Calculated properties

Compound; Case; Method; Remark; Result
bare Cu(111); reaction Mo(cht)(CO)3 → Mo(cht)(CO)2* + CO* (Mo(cht)(CO)3 = tricarbonyl(cycloheptatriene)molybdenum), 0.88 nm² cell; rev-vdW-DF2//r2SCAN+rVV10; not checked against measurements; reaction energy (from the separated reactants to the adsorbed products, with the surface annealed) -1.35 eV
the reaction SiBrCH3* → SiCH3* + Br* on Si-terminated tetragonal WSi2(112); -; optB88-vdW//rev-vdW-DF2; not checked against measurements; reaction energy (each species adsorbed separately) -0.27 eV
elementary step CHNH* + * → HCN* + H* on NiSi2(111) with Si termination; -; r2SCAN+rVV10//rev-vdW-DF2; not checked against measurements; reaction energy (each species adsorbed separately) 0.39 eV
a-Si3N4 with an areal density of 4.3 per nm² for NH2 and 4.3 per nm² for NH; "reaction [C11H19O2]* + Ru(tmm)(CO)3 → [C11H19O2]Ru(tmm)(CO)2* + CO (Ru(tmm)(CO)3 = tricarbonyl(trimethylenemethane)ruthenium) at a full inhibitor layer of 2,2,6,6-tetramethyl-3,5-heptanedione (enol) (bound by Hthd + NH2* → C11H19O2* + NH3; 1.7 per nm²), in-plane cell area 1.16 nm²"; HSE06-D3(BJ)//r2SCAN+rVV10; "not checked against measurements; its edge-sharing tetrahedra may be unusually reactive; one patch of a glass that a learned potential made; the slab has a lower form"; "reaction energy (from the separated reactants to the adsorbed products) 1.64 eV; reaction energy (from the separated reactants to the separated products) 1.65 eV"
elementary step CH3CHCHC(CH3)O* + * → CH3CCHC(CH3)O* + H* on CoSi2(111) with Si termination; -; optB88-vdW//rev-vdW-DF2; not checked against measurements; reaction energy (each species adsorbed separately) 0.22 eV
the reaction Ta(CH3O)N* → TaN* + CH3O* on N-terminated ε-TaN(10-11); -; rev-vdW-DF2; this method puts whole depositions too far uphill; reaction energy (each species adsorbed separately) 0.09 eV
LaAlO3 in the amorphous state; reaction La-O + NH3 → La-NH2 + H-O of one molecule with one La-O bond, one site picked for a low TS, d(La–O) = 2.79 Å, CN(attacked La) = 6 O, CN(leaving O) = 4 La, ∠La–O–La = 87°, 127°, 130° to the bond; rev-vdW-DF2 on r2SCAN+rVV10 geometries; "the same calculation in r2SCAN+rVV10 missed its lab check on reaction energies; a learned potential made the glass; other bonds change too; the search is unsure in glasses with a metal; the attacked bond doesn't fully break"; reaction energy (from the free gas and the empty glass, negative if favourable) -0.27 eV
dissociation of adsorbed OH into H* and O* on Ru(0001) at an O precoverage of 7.9 nm⁻²; slab cell with a surface area of 1.02 nm²; r2SCAN+rVV10//rev-vdW-DF2; not checked against measurements; reaction energy (each species adsorbed separately) 0.13 eV
reaction SiH* → H* + Si* on Mo/Si-terminated tetragonal MoSi2(110); -; r2SCAN+rVV10//rev-vdW-DF2; not checked against measurements; reaction energy (each species adsorbed separately) 0.05 eV
formation of cyclo[C(CH3)CH2CH2CH2CHCH]* and H* from cyclo[C(CH3)CH2CH2CH2CH2CH]* on the Mo(110) facet; -; optB88-vdW//rev-vdW-DF2; not checked against measurements; reaction energy (each species adsorbed separately) -0.52 eV
reaction TiF4* + AlH3* → AlH3F* + TiF3* on the Al-terminated Al3Ti(110) surface; -; r2SCAN+rVV10//rev-vdW-DF2; "this method puts whole depositions too far uphill; may include the slab's own magnetism"; reaction energy (each species adsorbed separately) 0.52 eV
amorphous HfO2 (6.7 OH per nm²) that has undergone O-H* + MoO2Cl2 → O-MoO2Cl* + HCl; reaction MoO2Cl* + H2 → MoHOCl(OH)*, in-plane cell area 1.19 nm²; optB88-vdW//r2SCAN+rVV10; "not checked against measurements; one patch of a glass that a learned potential made"; reaction energy (from the separated reactants to the adsorbed products) 0.39 eV
cleavage of iodine from surface-bound SiI4, with SiI3 and I both staying adsorbed, on C54-TiSi2(111) terminated by silicon; -; r2SCAN+rVV10//rev-vdW-DF2; not checked against measurements; reaction energy (each species adsorbed separately) -1.25 eV
dissociation of adsorbed TiCl2 into adsorbed TiCl and an adsorbed Cl atom on Al-terminated γ-TiAl(110); -; r2SCAN+rVV10//rev-vdW-DF2; "this method puts whole depositions too far uphill; the energy of spin polarization is rev-vdW-DF2's; the slab's lower magnetic state isn't used"; reaction energy (each species adsorbed separately) 0.91 eV
scission of SiH3CH3* into SiH2CH3* and H* on the (011) face of PtSi terminated by Si (axes b < a < c); -; r2SCAN+rVV10//rev-vdW-DF2; not checked against measurements; reaction energy (each species adsorbed separately) -1.66 eV
amorphous SiO2 surface with an OH density of 4.1 nm⁻²; reaction O-H* + MoO2Br2 → O-MoOBr2(OH)*, in-plane cell area 1.45 nm²; ωB97M-V//r2SCAN+rVV10; "not checked against measurements; one patch of a glass that a learned potential made; the slab has a lower form"; reaction energy (from the separated reactants to the adsorbed products) -0.15 eV
reaction CoCp2* → Co(cyclo[CCHCHCHCH])(Cp)* + H* on Co/Si-terminated CoSi(100); -; optB88-vdW//rev-vdW-DF2; this method puts whole depositions too far uphill; reaction energy (each species adsorbed separately) -1.04 eV
the reaction chain-C6* → CCCC* + C2* on Rh(111); chain-C6: a chain of bare carbon atoms; RPBE//rev-vdW-DF2; not checked against measurements; reaction energy (each species adsorbed separately) 0.35 eV
hydroxylated hexagonal La2O3(0001) (10.0 OH/nm²); "reaction BuSH → SBu* + H* (by S-H scission; BuSH = butanethiol), in-plane cell area 1.20 nm²"; optB88-vdW//r2SCAN+rVV10; "not checked against measurements; the slab has a lower form; the surface has many forms, and lower ones may exist"; reaction energy (from the separated reactants to the adsorbed products) -1.22 eV
Si(100)-(2×1):F with one F on each dimer atom; "etch step (*Ge)SiF3 + F(g) → *Ge• + SiF4(g) (F• breaking the last Si-Ge back bond, from the Si side; once the site has reacted with 2 F2; Ge in place of three of the site's Si neighbours), 1.18 nm² slab cell"; rev-vdW-DF2//r2SCAN+rVV10; not checked against measurements; "reaction energy (from the separated reactants to the separated products) -4.60 eV; reaction energy (from the separated reactants to the adsorbed products, before desorption) -4.97 eV; desorption energy of the gaseous product 0.37 eV"
elementary step SiH2CH2CHCH2* → CH2CHCH2* + SiH2* on Si-terminated IrSi(011) (b < a < c setting); -; RPBE//rev-vdW-DF2; not checked against measurements; reaction energy (each species adsorbed separately) -0.18 eV
the reaction NH3* + O* → NH2* + OH* on Ni/Si-terminated NiSi(111); -; RPBE//rev-vdW-DF2; not checked against measurements; reaction energy (each species adsorbed separately) -0.14 eV
SiBCN (amorphous, 8 at% H, model formula Si28B24N54C8H10); reaction Si-C + HBr → Si-Br + H-C of one molecule with one Si-C bond, one bond selected for low ETS, r = 1.93 Å, θ(Si–C–X) = 95°/112°/129°, nearest neighbors of attacked Si: 3 N and 1 C, of leaving C: 2 B and 2 Si; r2SCAN on r2SCAN+rVV10 geometries; "the same calculation in r2SCAN+rVV10 missed its lab check on reaction energies; the glass is a bond-switching model; this glass's gap and easiest reactions may be those of defects"; reaction energy (from the free gas and the empty glass, negative if favourable) -0.06 eV
Ir(111)-mediated conversion of Ir(acac)(CO)2* to Ir(CO)2* and acac*; acac: acetylacetonate; optB88-vdW//rev-vdW-DF2; this method puts whole depositions too far uphill; reaction energy (each species adsorbed separately) 0.43 eV